DFT results

## wurtzite gallium nitride (space group P6₃mc), Mn(Ga)-Li(Ga) pair, q = -2, point group Cs
RPBE at r²SCAN's lattice results
mean Li–N distance (defect Li to 3 N neighbours): 1.993 Å